DFT results

* C3H4KN9O3 [P-1]: r2SCAN+rVV10 shifted to the HSE06 gap threshold energy for direct absorption of 1 per micrometer 3.71 eV, calculated absorption threshold measured from the band-gap energy 0.07 eV, threshold energy for direct absorption of 10 per micrometer 5.07 eV, α at 589 nm (direct transitions only) 0.00 per μm, η_max of an ideal 0.5 μm thick solar cell (direct transitions only) 0.5 %
* RbSrH2F [P4/mmm]: r2SCAN shifted to the HSE06 gap threshold energy for direct absorption of 1 per micrometer 3.76 eV, calculated absorption threshold measured from the band-gap energy 0.03 eV, threshold energy for direct absorption of 10 per micrometer 5.19 eV, α at 589 nm (direct transitions only) 0.00 per μm, η_max of an ideal 0.5 μm thick solar cell (direct transitions only) 0.4 %
* C6H16N2O6P2Pb [C2/c]: r2SCAN shifted to the HSE06 gap + SOC threshold energy for direct absorption of 1 per micrometer 5.02 eV, calculated absorption threshold measured from the band-gap energy 0.44 eV, threshold energy for direct absorption of 10 per micrometer 5.15 eV, α at 589 nm (direct transitions only) 0.00 per μm, η_max of an ideal 0.5 μm thick solar cell (direct transitions only) 0.0 %
* V(C4O4)F·2H2O [P21/c]: r2SCAN+U+rVV10 shifted to the HSE06 gap threshold energy for direct absorption of 1 per micrometer 3.15 eV, calculated absorption threshold measured from the band-gap energy 0.18 eV, threshold energy for direct absorption of 10 per micrometer 4.29 eV, α at 589 nm (direct transitions only) 0.00 per μm, η_max of an ideal 0.5 μm thick solar cell (direct transitions only) 2.1 %
* LuVF6 [C2/m]: r2SCAN+U shifted to the HSE06 gap threshold energy for direct absorption of 1 per micrometer 3.77 eV, calculated absorption threshold measured from the band-gap energy 0.21 eV, threshold energy for direct absorption of 10 per micrometer 7.66 eV, α at 589 nm (direct transitions only) 0.00 per μm, η_max of an ideal 0.5 μm thick solar cell (direct transitions only) 0.3 %
* CsCrP2O7 [P21/c]: r2SCAN+U shifted to the HSE06 gap threshold energy for direct absorption of 1 per micrometer 4.94 eV, calculated absorption threshold measured from the band-gap energy 0.02 eV, threshold energy for direct absorption of 10 per micrometer 6.25 eV, α at 589 nm (direct transitions only) 0.00 per μm, η_max of an ideal 0.5 μm thick solar cell (direct transitions only) 0.0 %
* KNaTl2Cl4 [P2/m]: r2SCAN+rVV10 shifted to the HSE06 gap threshold energy for direct absorption of 1 per micrometer 4.43 eV, calculated absorption threshold measured from the band-gap energy 0.44 eV, threshold energy for direct absorption of 10 per micrometer 4.98 eV, α at 589 nm (direct transitions only) 0.00 per μm, η_max of an ideal 0.5 μm thick solar cell (direct transitions only) 0.0 %
* KAm2NbO6 [C2/m]: r2SCAN shifted to the HSE06 gap threshold energy for direct absorption of 1 per micrometer 3.01 eV, calculated absorption threshold measured from the band-gap energy 0.05 eV, threshold energy for direct absorption of 10 per micrometer 4.76 eV, α at 589 nm (direct transitions only) 0.00 per μm, η_max of an ideal 0.5 μm thick solar cell (direct transitions only) 4.2 %
* VOF3 [Cm]: r2SCAN+rVV10 shifted to the HSE06 gap threshold energy for direct absorption of 1 per micrometer 4.97 eV, calculated absorption threshold measured from the band-gap energy 0.02 eV, threshold energy for direct absorption of 10 per micrometer 5.42 eV, α at 589 nm (direct transitions only) 0.00 per μm, η_max of an ideal 0.5 μm thick solar cell (direct transitions only) 0.0 %
* RbScP2S7 [C2]: r2SCAN+rVV10 shifted to the HSE06 gap threshold energy for direct absorption of 1 per micrometer 3.42 eV, calculated absorption threshold measured from the band-gap energy 0.29 eV, threshold energy for direct absorption of 10 per micrometer 3.86 eV, α at 589 nm (direct transitions only) 0.00 per μm, η_max of an ideal 0.5 μm thick solar cell (direct transitions only) 2.0 %
* Eu(NO3)(OH)2 [P21]: r2SCAN+rVV10 shifted to the HSE06 gap threshold energy for direct absorption of 1 per micrometer 3.56 eV, calculated absorption threshold measured from the band-gap energy 0.01 eV, threshold energy for direct absorption of 10 per micrometer 3.79 eV, α at 589 nm (direct transitions only) 0.00 per μm, η_max of an ideal 0.5 μm thick solar cell (direct transitions only) 1.0 %
* KNpO4 [P21/c]: r2SCAN shifted to the HSE06 gap threshold energy for direct absorption of 1 per micrometer 3.81 eV, calculated absorption threshold measured from the band-gap energy 0.48 eV, threshold energy for direct absorption of 10 per micrometer 3.97 eV, α at 589 nm (direct transitions only) 0.00 per μm, η_max of an ideal 0.5 μm thick solar cell (direct transitions only) 0.6 %
* CsAsO3 [P21/c]: r2SCAN shifted to the HSE06 gap threshold energy for direct absorption of 1 per micrometer 5.92 eV, calculated absorption threshold measured from the band-gap energy 0.38 eV, threshold energy for direct absorption of 10 per micrometer 6.46 eV, α at 589 nm (direct transitions only) 0.00 per μm, η_max of an ideal 0.5 μm thick solar cell (direct transitions only) 0.0 %
* MgZnSe2 [I-42d]: r2SCAN+rVV10 shifted to the HSE06 gap threshold energy for direct absorption of 1 per micrometer 3.09 eV, calculated absorption threshold measured from the band-gap energy 0.03 eV, threshold energy for direct absorption of 10 per micrometer 4.18 eV, α at 589 nm (direct transitions only) 0.00 per μm, η_max of an ideal 0.5 μm thick solar cell (direct transitions only) 3.5 %
* CdH3SI3 [Pm]: r2SCAN+rVV10 shifted to the HSE06 gap threshold energy for direct absorption of 1 per micrometer 3.19 eV, calculated absorption threshold measured from the band-gap energy 0.06 eV, threshold energy for direct absorption of 10 per micrometer 4.37 eV, α at 589 nm (direct transitions only) 0.00 per μm, η_max of an ideal 0.5 μm thick solar cell (direct transitions only) 2.8 %
* C5H10N10O2 [P-1]: r2SCAN+rVV10 shifted to the HSE06 gap threshold energy for direct absorption of 1 per micrometer 4.66 eV, calculated absorption threshold measured from the band-gap energy 0.08 eV, threshold energy for direct absorption of 10 per micrometer 4.85 eV, α at 589 nm (direct transitions only) 0.00 per μm, η_max of an ideal 0.5 μm thick solar cell (direct transitions only) 0.0 %
* TlPF6 [R-3m]: r2SCAN shifted to the HSE06 gap threshold energy for direct absorption of 1 per micrometer 7.52 eV, calculated absorption threshold measured from the band-gap energy 0.36 eV, threshold energy for direct absorption of 10 per micrometer 7.67 eV, α at 589 nm (direct transitions only) 0.00 per μm, η_max of an ideal 0.5 μm thick solar cell (direct transitions only) 0.0 %
* Cs2Ge2S5 [C2/c]: r2SCAN+rVV10 shifted to the HSE06 gap threshold energy for direct absorption of 1 per micrometer 3.84 eV, calculated absorption threshold measured from the band-gap energy 0.16 eV, threshold energy for direct absorption of 10 per micrometer 3.99 eV, α at 589 nm (direct transitions only) 0.00 per μm, η_max of an ideal 0.5 μm thick solar cell (direct transitions only) 0.2 %
* C3H2AgN3O3 [P21/c]: r2SCAN+rVV10 shifted to the HSE06 gap threshold energy for direct absorption of 1 per micrometer 3.90 eV, calculated absorption threshold measured from the band-gap energy 0.40 eV, threshold energy for direct absorption of 10 per micrometer 4.05 eV, α at 589 nm (direct transitions only) 0.00 per μm, η_max of an ideal 0.5 μm thick solar cell (direct transitions only) 0.1 %
* P4O6S [P21/c]: r2SCAN+rVV10 shifted to the HSE06 gap threshold energy for direct absorption of 1 per micrometer 4.82 eV, calculated absorption threshold measured from the band-gap energy 0.22 eV, threshold energy for direct absorption of 10 per micrometer 5.02 eV, α at 589 nm (direct transitions only) 0.00 per μm, η_max of an ideal 0.5 μm thick solar cell (direct transitions only) 0.0 %
* CsLuS2 [R-3m]: r2SCAN+rVV10 shifted to the HSE06 gap threshold energy for direct absorption of 1 per micrometer 3.75 eV, calculated absorption threshold measured from the band-gap energy 0.79 eV, threshold energy for direct absorption of 10 per micrometer 3.91 eV, α at 589 nm (direct transitions only) 0.00 per μm, η_max of an ideal 0.5 μm thick solar cell (direct transitions only) 0.3 %
* EuMgSi2O6 [C2/c]: r2SCAN shifted to the HSE06 gap threshold energy for direct absorption of 1 per micrometer 4.14 eV, calculated absorption threshold measured from the band-gap energy 1.25 eV, threshold energy for direct absorption of 10 per micrometer 4.53 eV, α at 589 nm (direct transitions only) 0.00 per μm, η_max of an ideal 0.5 μm thick solar cell (direct transitions only) 0.9 %
* CaHfWO6 [P-31c]: r2SCAN shifted to the HSE06 gap threshold energy for direct absorption of 1 per micrometer 5.04 eV, calculated absorption threshold measured from the band-gap energy 0.05 eV, threshold energy for direct absorption of 10 per micrometer 5.17 eV, α at 589 nm (direct transitions only) 0.00 per μm, η_max of an ideal 0.5 μm thick solar cell (direct transitions only) 0.0 %
* Tm2Te4SO14 [P-1]: r2SCAN shifted to the HSE06 gap (remark: 4f levels left out) threshold energy for direct absorption of 1 per micrometer 4.99 eV, calculated absorption threshold measured from the band-gap energy 0.12 eV, threshold energy for direct absorption of 10 per micrometer 5.27 eV, α at 589 nm (direct transitions only) 0.00 per μm, η_max of an ideal 0.5 μm thick solar cell (direct transitions only) 0.0 %